Simulation summary

Al2 S5 Zn2 [P2$_1$] was studied in r2SCAN meta-GGA, where its m$_h$ at 2° to the (100) plane normal equals 0.91 m₀, its hole eff. mass (b direction) equals 3.1 m₀ and its m$_h$* (2° from c) equals 4.8 m₀.